DFT-PBE run on Fe4Co (space group R-3m, no. 166) (remark: doubtful) finished: density of states N(E) averaged over approximately EF ± 0.2 eV = 0.537 states/eV per atom, spin polarization ratio near the Fermi energy = -5.96 %
DFT-PBEsol run on hafnium nitride (HfN) (space group P63mc, no. 186), (11-20) surface, 8.6 Å thick finished: density of states N(E) averaged over approximately EF ± 0.2 eV = 0.353 states/eV per atom
RPBE run on PdCuSn2(010) (space group Pnnm, no. 58), 14.1 Å thick (remark: doubtful) finished: density of states N(E) averaged over approximately EF ± 0.2 eV = 0.479 states/eV per atom
DFT (LDA) run on tantalum carbide (TaC), thin (001)-oriented layer, about 9 Å thick, with titanium in place of the outermost tantalum finished: density of states N(E) averaged over approximately EF ± 0.2 eV = 0.271 states/eV per atom